DFT results

crystal	space group	case	theory	remark	result	experiment
hcp Rh	P6_3/mmc, #194	(0001) surface plane, 4.4 Å thick film	DFT-LDA	-	density of states within about 0.2 eV of the Fermi level 1.938 states/eV per atom	-
SnSiO4	Cmmm	-	HSE06@PBE	-	theoretical widest gap near the Fermi level 3.667 eV; theoretical gap between filled and empty levels 3.667 eV	-
C1 N5 Zr6	C2/m, #12	(100) surface plane, 4.9 Å thick film	GGA-PBE	doubtful: the k-mesh, or the interpolation on it, may be too coarse	density of states within about 0.2 eV of the Fermi level 0.496 states/eV per atom	-
Bi3 Sb1 Te6	R3m, #160	Sn_Bi defect (site 3 of 3), 11.1% Sn doping	r2SCAN+D3(BJ)	-	theoretical widest gap near the Fermi level 0.423 eV; theoretical gap between filled and empty levels 0.000 eV	-
Mg1 O1	P4_2/mnm, #136	-	MACE-MPA-0 (machine-learned potential)	-	formation energy -2.74 eV per atom	Mg1 O1 (NaCl type, Fm-3m): formation enthalpy -601.7 kJ/mol (298 K)
S3 Sb2	P-3m1, #164	sheet, number of layers: 2	HSE06@PBE	-	theoretical smallest direct gap 0.958 eV	bulk S3 Sb2 (Pnma): smallest direct gap 1.72 eV (single crystal, optical absorption)
Ca1 Lu2 S4	I4_1/amd, #141	In_Ca defect, on 1 of 4 sublattice sites	BLYP+D3	-	theoretical widest gap near the Fermi level 1.425 eV; theoretical gap between filled and empty levels 0.000 eV	-
Ge1 O8 Si1 Sn2	Cmm2, #35	V_O (q = 0) defect (site 3 of 4), 24-atom simulation cell, with respect to the elemental phases	PBE+D3(BJ)	doubtful: it includes the strain energy of another functional's geometry	formation energy 3.97 eV	-
HfZrN2Cl2	R3m	neutral Zr vacancy, 24-atom cell	DFT-LDA	-	net spin moment of the cell 1.996 μB; largest spin moment on one atom 0.431 μB	-
Bi2 In2 Ni3	C2/m, #12	(001) surface plane, 5.1 Å thick film	r2SCAN meta-GGA	-	work function 4.18 eV	-
Ga4 S2 Se1 Te1	-	sheet	HSE06@PBE	-	theoretical band gap 2.16 eV	-
Al1 As1 In1 Sb1	P3m1, #156	Sb_Al (q = 0) defect, 36-atom simulation cell, with respect to the elemental phases	GGA-PBEsol	doubtful: it includes the strain energy of another functional's geometry	formation energy 1.61 eV	-
Ti3CrCN3	Cm	-	GGA-PBEsol	-	shortest distance between two atoms 2.018 Å	-
Si1 Ti1	-	(100) film, thickness ≈ 10 Å, C substituted for the outermost Si	GGA-PBE	-	work function 2.92 eV	-
Co1 Fe2 Mn1	P4/mmm, #123	-	GGA-PBEsol	-	volume 10.8 Å³ per atom	-
GaAlN2	P-4m2	-	PW91	-	hole mass (harmonic mean over directions) 0.591 m_e	-